| crystal | symmetry | system | functional | remark | result |
|---|---|---|---|---|---|
| La₃ONSe₂ | C2/m, #12 | conduction electrons | HSE06 with spin–orbit coupling | - | highest power factor over relaxation time (with a coefficient of at least 100 microvolt per K, 300 K) 5.3 ×10¹⁰ W/(m K² s) |
| lutetium hafnate | C2/m, #12 | - | r2SCAN | - | highest phonon frequency 946 cm-1; highest longitudinal phonon frequency at gamma 946 cm-1; mean phonon frequency 328 cm-1; Debye temperature of the mean phonon frequency 630 K; widest phonon gap 103 cm-1; zero point energy 61.0 meV/atom |
| CuIn₃P₂Te₂ | P4̄m2, #115 | for T = 300 K | r2SCAN+rVV10 | - | median free path (heat carriers) 100 nm; median speed (heat carriers) 1.9 km/s; median lifetime (heat carriers) 55 ps |
| TbMn₆Ge₆ | P6/mmm, #191 | - | PBEsol | - | current weighted mean free path at 300 K 8.9 nm; size of the currents spin polarisation 0.0 % |
| ZnFeSn₂O₆ | P1, #1 | - | r2SCAN+U | without LO-TO splitting | top optical phonon 634 cm⁻¹ |
| lanthanum calcium oxoborate | Cm, #8 | - | r2SCAN | - | electron Frohlich coupling 3.36; electron polaron binding 204 meV; hole Frohlich coupling 5.85; mean longitudinal polar phonon 57 meV |
| PrAu2Si2 | I4/mmm | - | r2SCAN | - | vibrational free energy (50 K) 29 meV/atom; vibrational free energy (100 K) 23 meV/atom; vibrational free energy (200 K) -1 meV/atom; vibrational free energy (298 K) -35 meV/atom; vibrational free energy (600 K) -184 meV/atom; vibrational free energy (1000 K) -440 meV/atom |
| Cs₂PdI₆ | Fm3̄m, #225 | - | r2SCAN+rVV10 | - | vibrational free energy (50 K) 12 meV/atom; vibrational free energy (100 K) 0.0 meV/atom; vibrational free energy (200 K) -38 meV/atom; vibrational free energy (298 K) -88 meV/atom; vibrational free energy (600 K) -286 meV/atom; vibrational free energy (1000 K) -609 meV/atom |